First-principles data

## Bi2OS2 in P4/nmm
r2SCAN+rVV10 results
energy of formation: -0.8 eV/atom

## trirutile-type Al2TeO6
r2SCAN meta-GGA results
shear modulus: 147 GPa
Young's modulus: 362 GPa

## SnSi2O6 in C2/c
r2SCAN meta-GGA results
net moment: 0.0 μB/atom

## orthorhombic zinc tantalate
r2SCAN meta-GGA results
bulk modulus: 182 GPa

## orthorhombic LuIr3Ge2 in Imma, #74
DFT-LDA results
volume: 16 Å³/atom

## monoclinic SnP4O11 in C2/m, #12
r2SCAN+rVV10 results
density: 3.08 g/cm³
energy above competing phases: 36 meV/atom
cohesive energy: 5.18 eV/atom

## Ni6PtSb in Fm-3m
r2SCAN meta-GGA results
energy of formation: -0.1 eV/atom

## CsPt5Ga8 in P4/mbm
r2SCAN meta-GGA results
shear modulus: 14 GPa
Young's modulus: 40 GPa